First-principles data

1. (101) face of alpha-cristobalite SiO2 carrying 4.9 hydroxyls per square nanometre as single silanols, C atom (in C2H8HfInO3; bonded to 3 H and In; one of 2 alike) of the adsorbed product of the step Hf-O-H* + InMe3 → Hf-O-InMe2* + CH4 (earlier: HfCl4 binds at O-H and loses Cl as HCl, then H2O replaces the grafted group's Cl with OH, releasing HCl (three times)), adsorbate coverage of 0.61 per nm²: r2SCAN ΔSCF on r2SCAN+rVV10 geometries (remark: its lab check passed, but had no case like this; the product may have lower forms) carbon 1s ionisation energy referred to the adsorbate-free surface's vacuum level after calibration against a single measured line 289.41 eV